First-principles data

Q: What does G0W0@r2SCAN, before the exciton give for BiIn15O40Pb8 (Cm)?
A: The one-shot GW bandgap before subtracting the exciton binding energy is 1.07 eV.

Task: estimate the r2SCAN result for IrZnIn (Pmmm).
Answer: ΔEf -0.28 eV/atom

Task: estimate the HSE06 result for Zn2TeO5 (C2/c).
Answer: computed VBM–CBM gap 3.11 eV

Task: estimate the r2SCAN+rVV10 result for ordered Cd0.2Zn0.8Se (I-4).
Answer: volume 23.5 A^3/atom

Task: estimate the r2SCAN result for AlC2Ta3 MAX phase.
Answer: elastic shear modulus 170 GPa and elastic modulus (E) 412 GPa

Q: What does r2SCAN+rVV10 give for RbSe3TlZr (P2_1/m)?
A: The elastic shear modulus is 16 GPa and the elastic modulus (E) is 40 GPa.

Q: What does RPBE give for the SiW(001) surface (P4/nmm) (slab: large)?
A: The F adsorption energy (RPBE) is -1.51 eV.

Q: What does r2SCAN give for wurtzite-stannite CZSiS (remark: no self-trapped carrier was found)?
A: The stabilisation energy of the self-trapped hole relative to the delocalised hole is 0.00 eV.

Task: estimate the r2SCAN+rVV10 result for the CsHgTe3Y(110) surface (Cmcm) (remark: perhaps lowered by a distortion).
Answer: surface energy σ 0.41 J m-2

Q: What does r2SCAN give for Cu47MnSn16 (Cm) (remark: the magnetic order is undecided)?
A: The net magnetic moment μ is 0.06 μB per atom.

Q: What does r2SCAN+rVV10 give for Al2O7SiSr2 (P2_1)?
A: The equilibrium crystal shape (ECS) flatness is 1.15, the surface area fraction of the dominant form on the equilibrium crystal shape is 14 % and the weighted surface energy of the Wulff shape is 1.53 J m-2.

Q: What does r2SCAN give for NdMgCu4 (F-43m)?
A: The volume is 16.0 A^3/atom.

Task: estimate the r2SCAN+rVV10 result for the Pb2Se5(110) surface (P1).
Answer: surface energy σ 0.35 J m-2

Q: What does r2SCAN give for GaO4ScZn (R3m)?
A: The ε∞ (r2SCAN) is 4.04.

Task: estimate the RPA, on RPBE's structures result for the CNb2S2(0001) surface (R-3m).
Answer: RPA adsorption energy of CO -0.06 eV

Q: What does r2SCAN give for the ordered Hf0.5Ti0.5O2(102) surface (P2_12_12)?
A: The surface energy σ is 1.21 J m-2.

Task: estimate the the study of a defect (r2SCAN, against HSE06's band edges, with one trapped carrier's self-interaction removed) result for substitutional Na on the Cd site (NaCd) in ordered Cd0.5Zn0.5S (P-4m2).
Answer: defect formation energy at mid-gap under the most favorable growth conditions 0.49 eV

Q: What does r2SCAN give for the Ba4HfO6(10-11) surface (R-3c)?
A: The surface energy σ is 0.84 J m-2.

Q: What does r2SCAN+rVV10 give for 1T-silicon ditelluride?
A: The ΔEf is 0.04 eV/atom.

Task: estimate the r2SCAN result for Ge6Mn6Sm (P6/mmm).
Answer: lowest antisite pair formation energy 2.06 eV

Task: estimate the r2SCAN+rVV10 result for the antimony(III) bromide(031) surface (Pnma).
Answer: surface energy σ 0.17 J m-2

Task: estimate the r2SCAN result for Fe2Sn13 (P-1).
Answer: volume 26.7 A^3/atom

Task: estimate the r2SCAN result for a neutral Gd vacancy (VGd) in gadolinium scandium oxide (P6_3cm).
Answer: change in total cell magnetization due to one vacancy 6 μ_B

Task: estimate the r2SCAN+rVV10 result for Hf3NV3 (Fd-3m) (non-spin-polarized).
Answer: theoretical density 10.93 g/cm³, cohesive energy 6.28 eV/atom and N(EF) 1.005 per eV per atom

Q: What does r2SCAN+rVV10, for its lowest face give for Br5O3Rb12 (P-62m)?
A: The surface energy γ is 0.18 J m-2 and the work function is 2.10 eV.

Q: What does r2SCAN+rVV10 give for InMg2Pt3 (P4/mmm) (remark: with most of the surface rearranged)?
A: The weighted surface energy of the Wulff shape is 1.371 J m-2, the surface area fraction of the dominant form on the equilibrium crystal shape is 71 %, the equilibrium crystal shape (ECS) flatness is 1.13, the elongation ratio of the Wulff shape is 1, the degree of sphericity of the equilibrium crystal habit is 0.92 and the formation energy E_f of 5 nm NPs is -0.568 eV/atom.

Task: estimate the r2SCAN result for Au2GeO3 (P2_12_12_1).
Answer: energy of the next band above the CBM at the same k-point, relative to the CBM 0.00 eV, minimum VB1–VB2 splitting over states near the VBM 0.00 eV, smallest principal effective mass of holes 1.29 m_e, largest principal effective mass of holes 4.49 m_e, depth of the highest opposite-spin valence state below the valence band maximum 0.00 eV and energy separation to the next band at the valence band maximum 0.10 eV

Q: What does PBE0 give for Hf2O12RbSb3 (R-3c)?
A: The computed minimum direct band gap is 5.62 eV and the theoretical density is 4.98 g/cm³.

Task: estimate the the RPA on the rivals' mixture (on r2SCAN's orbitals) result for Hf2LaN3 (P-3m1).
Answer: RPA energy relative to competing phases -23 meV atom⁻¹

Task: estimate the r2SCAN result for Cd5Pd6Y (P2/m).
Answer: volume 17.6 A^3/atom

Q: What does r2SCANh give for Ca3GeN3 (R-3)?
A: The ΔEf is -0.97 eV/atom.

Task: estimate the r2SCAN result for the GaGeMo(11-20) surface (P3_212).
Answer: surface energy σ 1.80 J m-2